Computed values

PBEsol gives Rb2SrSnTe4 (I-42m, #121) a K_0 of 16 GPa.